First-principles data

formula & symmetry & functional & result \\
\hline
Mo$_{2}$Fe$_{3}$Ge & #166 & r²SCAN & mean Bader basin volume (Mo) 15.5 Å³; mean Bader basin volume (Fe) 11.3 Å³; mean Bader basin volume (Ge) 14.3 Å³ \\
ScPt4ZnGa2 & P4/mmm & r²SCAN & quadrupole coupling size (Zn) 4.65 MHz; highest NQR line (Zn) 1.40 MHz \\
TaCo$_{2}$Cu & #123 & r²SCAN & unscreened plasma energy of free electrons 2.19 eV; least unscreened plasma energy over polarisations 2.07 eV; lowest plasmon 17.85 eV; sunlight absorbed by an opaque piece 39 %; daylight through a 10 nm film 11 %; width of hyperbolic range 0.00 eV \\
Na2Al(CO3)(PO4) & P21/m & r²SCAN & formation energy -2.39 eV/atom \\